| Formula | Space group | System | Theory | Remark | non-radiative hole-capture barrier by Marcus theory, starting from charge state -3 [eV] |
|---|---|---|---|---|---|
| monoclinic hafnium oxide | P21/c, No. 14 | nitrogen at an interstitial site (N_i), total spin moment of 1 μB in the -2 charge state and 0 μB in the -3 charge state | HISS | one charge is never the lowest (negative U); the same atoms are lower as another defect; the carrier changes its orbital on the way; the host also self-traps holes; such barriers missed their lab check, and real ones can be far lower | 0.40 |